Crystal, Method, Result
copper sigma-11 (332) grain boundary, "r²SCAN (our DFT code, on a learned potential's structure, mesh ang: 45)", grain boundary energy (GBE) 0.79 J m-2
Σ3(111) twin boundary in molybdenum with sulfur atoms occupying interstitial positions 1 and 3, "r²SCAN (our DFT code, on a learned potential's structure, coarse mesh)", mean segregation energy ΔE_seg per point defect -2.23 eV
a Σ9(221) grain boundary in Rh with S in hole 1, "r²SCAN (our DFT code, on a learned potential's structure, mesh ang: 32)", mean segregation energy ΔE_seg per point defect -1.13 eV; grain boundary energy (GBE) 0.35 J m-2
"Se for Si in the film (site 13, with 6 Ti and 1 Si as neighbours) at a contact of amorphous Ti0.50Si0.50 on Si, sample 8", HSE06 with spin–orbit coupling, segregation energy ΔE_seg vs. bulk -2.10 eV; ΔΦ_Bn 0.039 eV
"C-doped Cu Σ13(510) grain boundary (configuration 2, tight substitutional site)", "PET-MAD (a learned potential, grain ang: 16, relaxed ang: 11)", mean segregation energy ΔE_seg per point defect -0.77 eV; grain boundary energy (GBE) 0.66 J m-2; GB excess volume 0.359 angstrom
"P for Si in the film (site 2, with 2 Ti and 4 Si as neighbours) at a contact of amorphous Ti0.50Si0.50 on Si, sample 8", a tunnelling model on HSE06 with spin–orbit coupling, log₁₀(ρ_c in Ω·cm²) -9.11
chemisorbed O on 1 ML of Pt on Cu-covered Pd(111), "RPA (VASP, free layers: 2, k points: 16, layers: 4)", O adsorption energy at 1/4 ML coverage -0.78 eV; differential O chemisorption energy (1/4 → 1/2 ML) -0.11 eV
oxygen on a monolayer of Pd on Rh(111), "r²SCAN (our DFT code, four layers)", O adsorption energy at 1/4 ML coverage -1.13 eV; work function change at 1/4 ML 0.84 eV
"sample 1 of the contact of amorphous Ti₀.₅₀Si₀.₅₀ on silicon with Si replaced by Al at plane 5, site 2 (4 Si neighbours)", r²SCAN, dopant-induced volume change 1.25 Å^3; remaining energy difference once the dopant is removed 0.00058 eV; absolute residual ΔV after dopant removal 0.048 Å^3
formation of H₃Si–Si(SiH₃)₂–SiH₃ from Si(SiH₃)₂ and H₃Si–SiH₃ by insertion, "CCSD(T) (PySCF, basis: cc-pV(T+d)Z)", triplet energy of the inserting species relative to its singlet 39.08 kJ/mol
(11-24) ruthenium grain boundary with the atom at its small-volume site removed, "r²SCAN (CP2K, on a learned potential's structure, mesh ang: 28, transmission mesh ang: 130)", GB resistance-area product (RA) 0.765 fΩ m²
a Σ3(111) grain boundary in Mo with O in hole 2, "r²SCAN (VASP, on a learned potential's structure, cutoff ev: 450, mesh ang: 32, semicore: True)", mean segregation energy ΔE_seg per point defect -2.48 eV; grain boundary energy (GBE) -0.22 J m-2
oxygen on +10%-strained Cd_ML/Au(111), the mean of r²SCAN and BEEF-vdW, O adsorption energy at 1/4 ML coverage -1.59 eV; differential O chemisorption energy (1/4 → 1/2 ML) -1.45 eV; oxygen adsorption energy for the coverage step from 1/2 to 1 ML 0.15 eV; work function change at 1/4 ML 0.37 eV; out-of-plane O vibration frequency at 1/4 monolayer 273 cm-1; E(swapped) − E(unswapped) for the top two layers under oxygen 0.53 eV atom⁻¹
formation of H₃C–Al(CH₃)–SiH₃ from Al(CH₃) and H₃C–SiH₃ by insertion, CCSD(T) at the basis limit, ΔE‡_ins 129.60 kJ/mol; overall reaction energy -110.22 kJ/mol; triplet energy of the inserting species relative to its singlet 205.22 kJ/mol
clean Mo Σ3(111) GB, "LDA (CP2K, unrelaxed, basis: double-ζ polarised, grid ry: 600, mesh ang: 30, reach ang: 12, transmission mesh ang: 130)", GB resistance-area product (RA) 0.809 fΩ m²
(10-13) grain boundary in ruthenium with carbon occupying interstitial position 3, "r²SCAN (CP2K, on a learned potential's structure, mesh ang: 28, transmission mesh ang: 130)", GB resistance-area product (RA) 0.51 fΩ m²
"C in a void of the film (site 3, with 1 Ti and 3 Si as neighbours) at a contact of amorphous Ti0.50Si0.50 on Si, sample 1", "r²SCAN (VASP, relaxed)", segregation energy ΔE_seg vs. bulk -0.07 eV; ΔΦ_Bn 0.017 eV; dopant-induced volume change 4.02 Å^3
a Σ13(320) grain boundary in Mo with O for its roomy atom and S for its tight atom, r²SCAN, GB excess volume 0.950 angstrom; GB resistance-area product (RA) 1.043 fΩ m²
"substitutional Al on Si site 4 (6 Ti, 2 Ge and 2 Si neighbors) in the amorphous Ti₀.₆₂(Si,Ge)0.38 contact layer on Si₀.₅Ge₀.₅ (sample 4)", "r²SCAN (VASP, relaxed)", segregation energy ΔE_seg vs. bulk -0.22 eV; ΔΦ_Bn 0.000 eV; dopant-induced volume change 1.81 Å^3
Σ13(134) Mo grain boundary with C at interstitial site 1, r²SCAN, mean segregation energy ΔE_seg per point defect -1.71 eV; GB excess volume 0.299 angstrom
"C_Si at the a-Ti₀.₆₂(Si,Ge)0.38/Si₀.₅Ge₀.₅ contact (sample 1, plane 3, site 2, neighbours: 2 Ge, 2 Si)", HSE06 with spin–orbit coupling, segregation energy ΔE_seg vs. bulk -0.35 eV; ΔΦ_Bn 0.052 eV
O₂/Hf(0001) system at 1/2 ML O precoverage, the mean of r²SCAN and BEEF-vdW, energy barrier for O₂ dissociation 0.00 eV; O₂ adsorption energy (dissociative) -11.06 eV; work function Φ before O₂ reaches the surface 4.23 eV
Σ13(510) W grain boundary with S at interstitial site 1, r²SCAN, GB excess volume 0.567 angstrom; GB resistance-area product (RA) 1.406 fΩ m²
oxygen on -2%-strained Tc_ML/Re(0001), "RPA (VASP, free layers: 2, k points: 12, layers: 4)", O adsorption energy at 1/4 ML coverage -3.55 eV; differential O chemisorption energy (1/4 → 1/2 ML) -3.26 eV